Calculated properties

| formula | symmetry | theory | remark | result | experiment |
|---|---|---|---|---|---|
| Ge | R-3m | DFT-LDA | doubtful | electronic density of states near the Fermi level (within about 0.4 eV) 0.554 states/eV per atom | - |
| Au7Cu | No. 225 | PBEsol+SOC | - | electronic density of states near the Fermi level (within about 0.2 eV) 0.325 states/eV per atom | - |
| Na2O4Te | No. 121 | DFT-LDA | - | Hill shear modulus 4.78 GPa; isotropic Young's modulus in the Voigt–Reuss–Hill (VRH) scheme 13.47 GPa; C11 49.24 GPa; C12 29.30 GPa; C13 23.37 GPa | - |
| BiCoIn2Sn | No. 156 | revTPSS | - | electronic density of states near the Fermi level (within about 0.2 eV) 0.589 states/eV per atom | - |
| Co2CuHf | No. 123 | r²SCAN+SOC | - | electronic density of states near the Fermi level (within about 0.2 eV) 0.424 states/eV per atom; maximum site-projected spin moment 0.705 Bohr magnetons; maximum on-site orbital magnetic moment (absolute value) 0.030 Bohr magnetons | - |
| Al5As2InP4 | No. 156 | PET-OMat-S (machine-learned potential) | without LO-TO splitting | ω_max(Γ) 447 1/cm | - |
| Ge5C3 | P-4m2 | HISS | - | calculated bandgap energy 0.00 eV | - |
| S3SeSnV | No. 6 | r²SCAN+D3(BJ) | - | crystallographic density Dx 4.463 g/cc; mean nearest-neighbour distance 2.448 Å; a 5.790 Å; lattice parameter b 3.497 Å; c-axis length 6.336 Å; ∠(a, c) of the conventional cell 90.20 ° | - |
| RuSiV | No. 107 | r²SCAN+D3(BJ)-ATM | - | formation enthalpy -0.52 eV per atom | - |
| AgBiZn | No. 12 | DFT (PBEsol) | - | ΘD (elastic) 169.5 K | - |
| chalcopyrite AgGaS2 | No. 122 | r2SCAN meta-GGA | - | a 5.756 Å; c-axis length 10.39 Å; crystallographic density Dx 4.663 g/cc; mean nearest-neighbour distance 2.354 Å | a = 5.755, c = 10.28 Å (chalcopyrite, 298 K), density = 4.7 g/cm³ |
| InGa2Sn | Fm-3m | WC | - | formation enthalpy 0.02 eV per atom | - |